{"formula": "corundum (Al2O3)", "case": "Mo interstitial, net magnetization 1 μB (q = +5), 2 μB (q = +4)", "xc": "HISS", "remark": "the same atoms are lower as another defect; an unsure charge correction; such values missed their lab check", "free-to-bound emission linewidth at 0 K (electron capture in charge state +5) [eV]": 0.77}
{"formula": "β-Si3N4", "sg": "P63/m", "case": "C on Si's site next to Ti on Si's site, net spin 0 μB at charge 0 and 1 μB at charge -1, in a metastable form at charge 0", "xc": "DD-r²SCAN", "remark": "such values missed their lab check", "free-to-bound emission linewidth at 0 K (electron capture in charge state 0) [eV]": 0.60, "emission bandwidth at 0 K for hole capture by a center of charge -1 [eV]": 0.58}
{"formula": "cubic diamond (C)", "case": "vacancy–Mg complex (V_C–Mg_C), net magnetization 1 μB (q = +1), 0 μB (q = 0)", "xc": "DD-r²SCAN", "remark": "the spin is unsure; may be a broken-symmetry spin state; such values missed their lab check", "free-to-bound emission linewidth at 0 K (electron capture in charge state +1) [eV]": 0.26, "emission bandwidth at 0 K for hole capture by a center of charge 0 [eV]": 0.25}
{"formula": "wurtzite AlN", "sg": "P63mc", "case": "Zn on Al's site next to a vacancy of Al, net spin 2 μB at charge -2 and 1 μB at charge -3, in a metastable form at charge -3", "xc": "HSE06", "remark": "the pair isn't bound at some charges; such values missed their lab check", "free-to-bound emission linewidth at 0 K (electron capture in charge state -2) [eV]": 0.57, "emission bandwidth at 0 K for hole capture by a center of charge -3 [eV]": 0.49}
{"formula": "diamond cubic Si", "sg": "Fd-3m", "case": "S on Si's site next to S on Si's site, net spin 1 μB at charge +1 and 0 μB at charge 0", "xc": "DD-r²SCAN", "remark": "depends on the cell's size; such values missed their lab check", "free-to-bound emission linewidth at 0 K (electron capture in charge state +1) [eV]": 0.04, "emission bandwidth at 0 K for hole capture by a center of charge 0 [eV]": 0.05}
{"formula": "β-Ga2O3", "sg": "C2/m", "case": "Hf on Ga's site next to a vacancy of Ga, on the Ga site with 4 O neighbours at a mean 1.84 Å and the Ga site with 4 O neighbours at a mean 1.84 Å, net spin 2 μB at charge 0 and 1 μB at charge -1", "xc": "DD-r²SCAN", "remark": "it has rearranged away from the named sites; one charge is never the lowest (negative U); such values missed their lab check", "free-to-bound emission linewidth at 0 K (electron capture in charge state 0) [eV]": 0.57}
{"formula": "monoclinic HfO2", "case": "vacancy–C complex (V_O–C_O), 4-fold Hf-coordinated O site (mean distance 2.20 Å) and 3-fold Hf-coordinated O site (mean distance 2.08 Å), total magnetic moment 0 μB for q = +2 and 1 μB for q = +1, metastable configuration for q = +2", "xc": "HISS", "remark": "one charge is never the lowest (negative U); a lower electronic state was found; one vibration describes it poorly; the host also self-traps holes; such values missed their lab check", "emission bandwidth at 0 K for hole capture by a center of charge +1 [eV]": 0.44}
{"formula": "monoclinic ZrO2", "sg": "P21/c, No. 14", "case": "Bi dopant on a Zr site, net magnetization 0 μB (q = +1), 1 μB (q = 0)", "xc": "DD-r²SCAN", "remark": "one charge is never the lowest (negative U); such values missed their lab check", "free-to-bound emission linewidth at 0 K (electron capture in charge state +1) [eV]": 0.66}
{"formula": "α-GaN", "case": "vacancy–B complex (V_N–B_Ga), net magnetization 0 μB (q = +3), 1 μB (q = +2)", "xc": "DD-r²SCAN", "remark": "one charge is never the lowest (negative U); such values missed their lab check", "free-to-bound emission linewidth at 0 K (electron capture in charge state +3) [eV]": 0.41}
{"formula": "zinc blende ZnS", "case": "S-on-Zn antisite defect, net magnetization 0 μB (q = +2), 1 μB (q = +1)", "xc": "HSE06", "remark": "the spin is unsure; a lower electronic state was found; such values missed their lab check", "free-to-bound emission linewidth at 0 K (electron capture in charge state +2) [eV]": 0.28}
{"formula": "rutile TiO2", "sg": "P42/mnm, No. 136", "case": "Tc dopant on a Ti site, net magnetization 2 μB (q = +1), 3 μB (q = 0)", "xc": "HSE06", "remark": "depends on the cell's size; the host also self-traps holes; such values missed their lab check", "emission bandwidth at 0 K for hole capture by a center of charge 0 [eV]": 0.43}
{"formula": "tetragonal SrTiO3", "sg": "I4/mcm, No. 140", "case": "Pt dopant on a Ti site, net magnetization 1 μB (q = +1), 0 μB (q = 0)", "xc": "HSE06", "remark": "depends on the cell's size; may include a distortion of the host itself; such values missed their lab check", "free-to-bound emission linewidth at 0 K (electron capture in charge state +1) [eV]": 0.54}